First-principles data

DFT-r2SCAN predicts that a (1 3 1) slab of Ac3 Al1 O6 (space group Cmc21) (remark: may be polar) has a surface energy of 1.1 J/m2.